First-principles data

## Pd₂ZrSr (space group P4/mmm), -1.5% biaxial strain in the (001) plane, other dimensions held
rSCAN results
remark: doubtful
mean Fermi velocity: 4.343 10⁵ m/s

## tetragonal PdO (space group P42/mmc)
SCAN+rVV10 results
calculated band gap: 0.00 eV
experiment: band gap 0.8 eV

## ZnBa₂F₆ (space group P-3m1)
DFT (PBEsol) results
volume: 14.2 Å³ per atom

## Ca2LaTaO6 (space group R-3), +1.6% biaxial strain in the (0001) plane, other dimensions held
r2SCAN+rVV10 results
energy relative to the unstrained cell: 8.166 meV/atom
mean in-plane stress, positive in tension: 5.486 GPa